Computed values

Task: estimate the PBE result for Zr3Pb [Pm-3n].
Answer: computed band gap 0.00 eV
Experiment gives it a band gap of 0 eV (A15, a metal, no gap).

Q: What does r²SCAN give for yttrium oxybromide [P4/nmm]?
A: The volume is 21.1 Å³/atom.

Task: estimate the r²SCAN result for AlRuO4 [C2/m].
Answer: density 5.47 g/cm³, energy above competing phases 27 meV/atom and cohesive energy 5.51 eV/atom

Q: What does r²SCAN give for TmAu2Ge2 [I4/mmm]?
A: The volume is 19.4 Å³/atom.

Q: What does HSE06 give for CaScO2Cl [C2/m]?
A: The formation energy is -3.24 eV/atom.

Q: What does r²SCAN give for Cs3Au3As2 [R-3m]?
A: The formation energy is -0.61 eV/atom.

Q: What does r2SCAN+rVV10 give for PaCI [R-3m]?
A: The volume is 24.7 Å³/atom.

Q: What does r²SCAN give for K2TiO3 [Cmcm]?
A: The energy to give off solid K2O is 2.14 eV per formula unit.